Calculated properties

r²SCAN run on Ge3Se4 in C2/m, (110) surface, 10.7 Å film finished: work function Φ = 5.12 eV
r²SCAN+D3(BJ)-ATM run on rhombohedral GaScY6N8 in R-3m, no. 166, neutral N vacancy (site 4 of 4), 48 atoms per supercell finished: calculated max. energy gap near EF = 0.701 eV, calculated energy gap between occupied and unoccupied states = 0.000 eV